Simulation summary

According to r2SCAN+rVV10, Y5Au2Te2 in Cmce has a density of states at the Fermi energy of 0.66 per eV per atom. At the r2SCAN level, Sc4NiCu2Al in R-3m shows a reflectance at 450 nm of 43 %, a reflectance at 550 nm of 43 %, a reflectance at 633 nm of 43 % and a reflectance at 650 nm of 44 %. At the r2SCAN level, YAgGa6 in P4/mmm shows an absorptive part of the interband relative permittivity at 0.5 eV of 138, an absorptive part of the interband relative permittivity at 0.75 eV of 89, an absorptive part of the interband relative permittivity at 1 eV of 44, an absorptive part of the interband relative permittivity at 1.25 eV of 38, an absorptive part of the interband relative permittivity at 1.5 eV of 28 and an absorptive part of the interband relative permittivity at 2 eV of 28. According to r2SCAN, MgRh2Si in P4/mmm has a closest Rh–Si contact distance of 2.49 Å and a closest Mg–Rh contact distance of 2.74 Å.